DFT results

Within optB88-vdW//rev-vdW-DF2, an adlayer of NH2 on Al-terminated Ni2Al3(10-11) (1.21 nm² cell) (remark: not checked against measurements) is found to have an average formation energy per adsorbate with respect to NH3 and H2 gases, 0.8 adsorbates/nm² of -1.70 eV, an average formation energy per adsorbate with respect to NH3 and H2 gases, 4.1 adsorbates/nm² of -1.43 eV, an average formation energy per adsorbate with respect to NH3 and H2 gases, 5.8 adsorbates/nm² of -1.27 eV, an average formation energy per adsorbate with respect to NH3 and H2 gases, 8.3 adsorbates/nm² of -1.16 eV and an average formation energy per adsorbate with respect to NH3 and H2 gases, 9.9 adsorbates/nm² of -1.08 eV.

N(CH3)2 adsorbates on θ-CuAl2(101) with Al/Cu termination (1.41 nm² cell) was studied in optB88-vdW//rev-vdW-DF2 (remark: not checked against measurements; the surface itself rearranges), where its coverage-dependent average formation energy per adsorbate, θ = 5.0 nm⁻², relative to CH4, NH3 and H2 in the gas phase equals 1.09 eV and its coverage-dependent average formation energy per adsorbate, θ = 5.7 nm⁻², relative to CH4, NH3 and H2 in the gas phase equals 1.33 eV.